{"formula": "wurtzite CoO(0001) with 5.7 bridging OH per nm² (a model of cobalt's native oxide) versus amorphous Si3N4 with 4.3 NH2 and 4.3 NH per nm²", "case": "initial uptake of MoF6 with no inhibitor, precursor at 10 Pa", "xc": "transition-state theory on optB88-vdW//r2SCAN+rVV10 (no better than guessing on published processes)", "remark": "r2SCAN+rVV10 missed its lab check on sticking probabilities; first steps on ideal surfaces, not a film's selectivity; one patch of a glass that a learned potential made; the limits are for a further step that takes 1 s or no time; the slab has a lower form; this approach missed its lab check on selectivity; this method nearly closes the oxide's gap; uptake on oxidised Co may be too high", "lower limit of log10 of the uptake rate on oxidized Co over that on Si3N4 at 550 °C": 1.4, "upper limit of log10 of the uptake rate on oxidised Co over that on Si3N4 at 550 °C": 2.4}